crystal, case, theory, remark, shortest bond between an Ru atom of the adsorbate and an Ru atom of the surface [Å], "d(C_ads–Ru_surf), shortest [Å]", "d(O_ads–Ru_surf), shortest [Å]", longest Ru-C bond length in the adsorbate [Å], longest C-O bond length in the adsorbate [Å], r(Ru–O) within the adsorbate [Å]
Ru(CO)4 adsorbed on Ru(0001) precovered with 3.9 CO per nm², 1.02 nm² cell, rev-vdW-DF2, a ligand is bound by another atom than usual; an adsorbed state may be short-lived, 2.67, 2.05, 2.22, 1.96, 1.25, 2.22